Calculated properties

Ge on Ga's site near the interface of Si3N4 on the polar faces of GaN (3.2 Å into the GaN from interface 1, the Ga face, (0001), of GaN against Si3N4) was studied in HISS (remark: one site in one model; the same calculation in HSE06 missed its lab check), where its energy of the +1/-1 transition level relative to the valence-band edge of GaN equals 3.87 eV.
Within HISS, an O vacancy with added N near the interface of SiO<sub>2</sub> on the polar faces of GaN (a-SiO<sub>2</sub>/GaN(0001) Ga-face, interface 1, 0.7 Å into the a-SiO<sub>2</sub>) (remark: one site in one model; the same calculation in HSE06 missed its lab check) is found to have an energy of the +1/0 transition level relative to the valence-band edge of GaN of 1.17 eV and an energy of the 0/-1 transition level relative to the valence-band edge of GaN of 2.47 eV.
Within DFT (r2SCAN), C on N's site with added H near the interface of Al2O3 on GaN(0001) (1.5 Å into the GaN from interface 1, the Ga face, (0001), of GaN against Al2O3) (remark: one site in one model; one charge is only metastable; includes a wider rearrangement of the stack; its depth differs with its charge; the same calculation in HSE06 missed its lab check) is found to have an energy of the +4/+3 transition level relative to the valence-band edge of GaN of -0.03 eV, an energy of the +4/0 transition level relative to the valence-band edge of GaN of -0.15 eV and an energy of the +2/+1 transition level relative to the valence-band edge of GaN of -1.07 eV.
Within TASK, an N vacancy with added H near the interface of Al2SiO5 on GaN(0001) (0.8 Å into the GaN from interface 2, the N face, (000-1), of GaN against Al2SiO5) (remark: one site in one model; the passivant doesn't stay bonded at the defect; includes a wider rearrangement of the stack; its depth differs with its charge; the same calculation in HSE06 missed its lab check) is found to have an energy of the +2/0 transition level relative to the valence-band edge of GaN of 1.87 eV.